Computed values

We ran Stillinger-Weber (force field) on Zn4SSeTe2 (I-42m) and found that its elastic constant C44 is 37.47 GPa, its Poisson's ratio (Hill average) is 0.324, its longitudinal speed of sound in a polycrystal is 4.909 km/s, its transverse speed of sound in a polycrystal is 2.507 km/s and its elastic Debye temperature is 286.3 K.
We ran HSE12s on Sr2ZrTaO6 (Fm-3m) and found that its calculated band gap is 0.00 eV.
We ran HSE on V2Pt2S6TeSe (#8) (lattice parameters set to Nb2Pt2S6TeSe values) (remark: doubtful: the cells may be in different spin or electronic states, so their differences needn't come from the stated change) and found that its magnetic moment is 0.18 μB/atom.
When MgHgZn2TeSe3 (P1) is calculated with HSE, the density is 5.571 g/cm³ and the mean distance to the nearest neighbour is 2.535 Å.
We ran r²SCAN on MgZn5SiO8 (#71) and found that its formation energy is -2.03 eV/atom.
We ran PBEsol+D3(BJ) on C14H14N4Se6 (P-1) and found that its density of states within about 0.4 eV of the Fermi level is 0.136 states/eV per atom.
We ran GGA-PBEsol on Ca2SiSe4 (#11) and found that its volume is 24.7 Å³/atom.
When V5Te4 (I4/m) (+2.25% shear strain between [001] and [110]) is calculated with GGA-PBEsol, the density of states within about 0.2 eV of the Fermi level is 0.682 states/eV per atom, the spin polarisation near the Fermi level is -5.77 %, the largest spin moment on one atom is 0.108 μB, the energy relative to the unstrained cell is 1.346 meV/atom and the shear stress is 0.963 GPa.
When Ba4ZnAg2Al (#5) is calculated with GGA-PBEsol, the volume is 34.3 Å³/atom.
We ran r2SCAN+D3(BJ) on W2Re3S6Se4 (#8) (at 2 gigapascals) and found that its density of states within about 0.4 eV of the Fermi level is 0.305 states/eV per atom.
We ran GGA-PBEsol on Mg8SSe7 (#156) (ε_biax = -4.5% in the (0001) plane) and found that its hole mass (harmonic mean over directions) is 0.631 m_e, its energy relative to the unstrained cell is 26.59 meV/atom and its mean in-plane stress, positive in tension is -3.833 GPa.
We ran TPSS on AgAlO2 (#194) and found that its onset of strong absorption (10 per μm) is 2.990 eV, its reflectance at 589 nm is 20.68 %, its refractive index at 589 nm is 2.668, its extinction coefficient at 589 nm is 0.000, its refractive index at 193 nm is 0.907 and its extinction coefficient at 193 nm is 0.839.
We ran vdW-DF-cx on K2Li2SrP2 (#166) and found that its calculated band gap is 0.00 eV.
When RhCu4Al5 (#12) (ε_biax = +4.5% in the (010) plane) is calculated with r2SCAN+rVV10, the volume is 14.6 Å³/atom.
We ran GGA-PBEsol on Mg3ZnSeS2Te (#5) and found that its volume is 24.8 Å³/atom.
We ran DFT-LDA on beta-GaSe (under uniaxial strain of +1% in the [0001] direction) and found that its median energy of the optical transitions is 4.457 eV.